| formula | system | method | remark | result |
|---|---|---|---|---|
| a-InGaZnO (In:Ga:Zn = 3:2:1) | O atom (bonded to 1 In and 2 Ga at 1.81 to 2.27 Å), pristine, quenched model 6 | r²SCAN | such values missed their lab check; a learned potential made the glass | C_Q(¹⁷O) 4.65 MHz; EFG asymmetry parameter η 0.48 |
| amorphous In-Zn oxide (In:Zn = 1:1) | O atom (bonded to 2 In and 2 Zn; 3.79 Å from the defect) at an O vacancy with one H 3.4 Å away (charge -1; as H on metal; the missing O was bonded to 3 In and 1 Zn; the metals nearest to the vacant site are Zn at 1.6 Å, In at 1.9 Å, In at 1.9 Å, In at 2.8 Å and In at 3.4 Å) | r²SCAN | such values missed their lab check; a learned potential made the glass; it may ionize in a larger cell; metals trap two of the electrons, and in HSE06 such forms are almost never as stable as charge +1 | C_Q(¹⁷O) 4.71 MHz; EFG asymmetry parameter η 0.41 |
| amorphous In-Ga-Zn oxide (In:Ga:Zn = 3:1:1) | O atom (bonded to 2 In and 2 Ga; 3.09 Å from the defect) at an O vacancy holding one H (charge +1; as H on metal; the missing O was bonded to 3 In; nearest metals In at 2.0 Å, In at 2.1 Å, In at 2.3 Å, Zn at 2.8 Å and Ga at 3.3 Å) | HSE06 on r2SCAN geometries | such values missed their lab check; a learned potential made the glass; includes a lasting rearrangement of the glass | C_Q(¹⁷O) -1.93 MHz |
| amorphous GaZnO_x (Ga/Zn = 1/1) | O atom (bonded to 2 Ga and 1 Zn; 2.69 Å from the defect) at interstitial H (charge +1; as a hydroxyl; nearest metals Zn at 2.2 Å, Ga at 2.3 Å, Zn at 2.4 Å, Zn at 2.6 Å and Ga at 2.6 Å) | LAK on r2SCAN geometries | such values missed their lab check; a learned potential made the glass | C_Q(¹⁷O) 5.82 MHz |
| amorphous GaZnO_x (Ga/Zn = 5/1) | O atom (bonded to 3 Ga at 1.80 to 1.91 Å), pristine, quenched model 7 | r²SCAN | such values missed their lab check; a learned potential made the glass | C_Q(¹⁷O) 4.85 MHz; EFG asymmetry parameter η 0.59 |
| amorphous GaZnO_x (Ga/Zn = 1/2) | O atom (bonded to 1 Ga and 3 Zn at 1.85 to 2.31 Å), pristine, quenched model 3 | HSE06 on r2SCAN geometries | such values missed their lab check; a learned potential made the glass | C_Q(¹⁷O) -3.78 MHz |
| a-InGaZnO (In:Ga:Zn = 10:1:1) | O atom (bonded to 4 In at 2.07 to 2.37 Å), pristine, quenched model 5 | r²SCAN | such values missed their lab check; a learned potential made the glass | C_Q(¹⁷O) 1.99 MHz; EFG asymmetry parameter η 0.51 |
| a-InGaZnO (In:Ga:Zn = 1:4:1) | O atom (bonded to 1 In, 1 Ga and 1 Zn; to 1 In, 2 Ga and 1 Zn without the defect; 3.40 Å from the defect) at an O vacancy holding two H (charge +2; as one H on metal and a hydroxyl; the missing O was bonded to 2 Ga and 1 Zn; nearest metals Ga at 1.9 Å, Ga at 2.2 Å, Zn at 2.6 Å, Ga at 3.0 Å and Ga at 3.6 Å) | r²SCAN | such values missed their lab check; a learned potential made the glass | C_Q(¹⁷O) 4.23 MHz; EFG asymmetry parameter η 0.20 |